First-principles data

CuAmOS (space group P4/nmm, No. 129) was studied in DFT-r2SCAN, where its magnitude of the Am spin magnetic moment with spin-orbit coupling equals 5.22 μB and its total spin moment (SOC included) equals 5.84 μB per formula unit.
Eu2AtBr3 (space group P6_3mc, No. 186) was studied in r2SCAN+rVV10, where its magnitude of the Eu spin magnetic moment with spin-orbit coupling equals 6.87 μB and its total spin moment (SOC included) equals 13.96 μB per formula unit.
Within DFT-r2SCAN, ScMn6Sn6 (space group P6/mmm) is found to have a magnitude of the Mn spin magnetic moment with spin-orbit coupling of 3.50 μB.
Within DFT-r2SCAN, CoMn2Te4 (space group Fd-3m, No. 227) is found to have a magnitude of the Co spin magnetic moment with spin-orbit coupling of 2.10 μB, a magnitude of the Mn spin magnetic moment with spin-orbit coupling of 4.02 μB and a total spin moment (SOC included) of 5.32 μB per formula unit.
Au2TiAl (space group P4/mmm, No. 123) was studied in DFT-r2SCAN, where its magnitude of the Ti spin magnetic moment with spin-orbit coupling equals 0.87 μB and its total spin moment (SOC included) equals 1.11 μB per formula unit.
Within DFT-r2SCAN, BaCuOsO5 (space group C2/c, No. 15) is found to have a magnitude of the Os spin magnetic moment with spin-orbit coupling of 0.16 μB.
Within r2SCAN+rVV10, NiV2Te6 (space group C2/m, No. 12) is found to have a magnitude of the V spin magnetic moment with spin-orbit coupling of 0.83 μB.
Within DFT-r2SCAN, Gd2YMg3RhIr2 (space group Amm2, No. 38) is found to have a magnitude of the Gd spin magnetic moment with spin-orbit coupling of 7.07 μB.
Within r2SCAN+rVV10, In2USnSe4 (space group P2/m) is found to have a magnitude of the U spin magnetic moment with spin-orbit coupling of 1.93 μB.
Within r2SCAN+rVV10, OsSe2Cl12 (space group Fdd2, No. 43) is found to have a magnitude of the Os spin magnetic moment with spin-orbit coupling of 1.05 μB.
Mn2Pt5Si (space group Pbam, No. 55) was studied in DFT-r2SCAN, where its magnitude of the Mn spin magnetic moment with spin-orbit coupling equals 4.09 μB.
KUS2 (space group R-3m, No. 166) was studied in r2SCAN+rVV10, where its magnitude of the U spin magnetic moment with spin-orbit coupling equals 2.37 μB and its total spin moment (SOC included) equals 2.89 μB per formula unit.
Within DFT-r2SCAN, LiMnSnS4 (space group Imma) is found to have a magnitude of the Mn spin magnetic moment with spin-orbit coupling of 3.68 μB.
Within r2SCAN+rVV10, K2PaS3 (space group C2/m) is found to have a magnitude of the Pa spin magnetic moment with spin-orbit coupling of 0.85 μB.
Na6Ni3MnSb2O12 (space group P2) was studied in r2SCAN+U, where its magnitude of the Ni spin magnetic moment with spin-orbit coupling equals 1.70 μB, its magnitude of the Mn spin magnetic moment with spin-orbit coupling equals 4.24 μB and its total spin moment (SOC included) equals 3.00 μB per formula unit.
Fe2Co3Pt2 (space group C2/m, No. 12) was studied in DFT-r2SCAN, where its magnitude of the Fe spin magnetic moment with spin-orbit coupling equals 3.12 μB, its magnitude of the Co spin magnetic moment with spin-orbit coupling equals 2.02 μB, its magnitude of the Pt spin magnetic moment with spin-orbit coupling equals 0.34 μB and its total spin moment (SOC included) equals 12.35 μB per formula unit.
Within r2SCAN+U, Tl2CuNiCl6 (space group I4/mmm, No. 139) is found to have a magnitude of the Cu spin magnetic moment with spin-orbit coupling of 0.50 μB and a magnitude of the Ni spin magnetic moment with spin-orbit coupling of 1.60 μB.
Within r2SCAN+U, NiPtIrO6 (space group P-31c, No. 163) is found to have a magnitude of the Ni spin magnetic moment with spin-orbit coupling of 1.65 μB, a magnitude of the Ir spin magnetic moment with spin-orbit coupling of 0.85 μB, a magnitude of the O spin magnetic moment with spin-orbit coupling of 0.17 μB and a total spin moment (SOC included) of 0.74 μB per formula unit.
Within r2SCAN+U, Bi2CuRhO6 (space group P2_1/c, No. 14) is found to have a magnitude of the Cu spin magnetic moment with spin-orbit coupling of 0.61 μB, a magnitude of the Rh spin magnetic moment with spin-orbit coupling of 0.27 μB and a total spin moment (SOC included) of 0.07 μB per formula unit.
Ra4Ni3CoS8 (space group Amm2, No. 38) was studied in DFT-r2SCAN, where its magnitude of the Ni spin magnetic moment with spin-orbit coupling equals 1.26 μB and its magnitude of the Co spin magnetic moment with spin-orbit coupling equals 2.26 μB.
Within DFT-r2SCAN, ZrTi3Sb2 (space group Pmc21) is found to have a magnitude of the Zr spin magnetic moment with spin-orbit coupling of 0.19 μB.
CaNiSnO(PO4)2 (space group Pnma, No. 62) was studied in r2SCAN+U, where its magnitude of the Ni spin magnetic moment with spin-orbit coupling equals 1.73 μB.
Bi2CuMnO6 (space group C2/m, No. 12) was studied in r2SCAN+U, where its magnitude of the Cu spin magnetic moment with spin-orbit coupling equals 0.65 μB and its magnitude of the Mn spin magnetic moment with spin-orbit coupling equals 2.60 μB.
Within r2SCAN+U, TlNpMoO6 (space group P-31c, No. 163) is found to have a magnitude of the Np spin magnetic moment with spin-orbit coupling of 1.22 μB, a magnitude of the Mo spin magnetic moment with spin-orbit coupling of 0.47 μB and a total spin moment (SOC included) of 1.92 μB per formula unit.